Calculated properties

Formula  Space group  Method  ⟨V_Bader⟩(Al) [Å³]  ⟨V_Bader⟩(Ta) [Å³]  ⟨V_Bader⟩(P) [Å³]  ⟨V_Bader⟩(S) [Å³]  ⟨V_Bader⟩(O) [Å³]
monoclinic AlTa(PO4)2(SO4)  Cc, #9  DFT-r2SCAN  3.2  9.0  2.7  3.3  15.9